1. BiOBr (space group Pnma), +2.25% biaxial strain in the (001) plane, other dimensions held: r2SCAN+D4 hole mass (harmonic mean over directions) 1.183 m_e
2. MgCdZn2S4 (space group P3m1), -0.75% biaxial strain in the (0001) plane: mBJ hole mass (harmonic mean over directions) 0.794 m_e
3. ordered Sn0.5Ge1.5SiN4 (space group Pm, #6), -1.5% uniaxial strain along [100]: DFT (PBEsol) (remark: doubtful) hole mass (harmonic mean over directions) 1.603 m_e
4. TiSiO4 (space group F-43m, #216), at 6 GPa: DFT (PBE) (remark: doubtful) hole mass (harmonic mean over directions) 1.632 m_e
5. BiLiO3 (space group R3c, #161): DFT (PBE) hole mass (harmonic mean over directions) 2.007 m_e
6. cristobalite-type BPO4 (space group I-4, #82), +0.5% uniaxial strain along [100]: PBE+D3(BJ) (remark: doubtful) hole mass (harmonic mean over directions) 2.259 m_e
7. cubic NbKO3, -2.4% uniaxial strain along [111], other dimensions held: DFT (PBEsol) (remark: doubtful) hole mass (harmonic mean over directions) 1.444 m_e
8. Cu2CsCl3 (space group Cmcm, #63), +1.6% biaxial strain in the (001) plane, other dimensions held: DFT (PBEsol) hole mass (harmonic mean over directions) 3.338 m_e, energy relative to the unstrained cell 0.449 meV/atom, mean in-plane stress, positive in tension 0.408 GPa
9. AgRbCl2 (space group P-3m1, #164): r2SCAN meta-GGA hole mass (harmonic mean over directions) 1.659 m_e
10. TaBiCd2O6 (space group R-3, #148): DFT (PBE) (remark: doubtful) hole mass (harmonic mean over directions) 0.724 m_e
11. HgBaO2 (space group R-3m, #166): DFT (PBE) (remark: doubtful) hole mass (harmonic mean over directions) 1.404 m_e
12. NaSbBr4, sheet, on the lattice of AgSbBr4: DFT-LDA (remark: doubtful) hole mass (harmonic mean over directions) 1.941 m_e